When Zr2CuAs4 (P-4m2, tetragonal) is calculated with r2SCAN, the real part ε_1 of the complex permittivity for 633 nm light is -0.22 and the ε″(633 nm) is 21.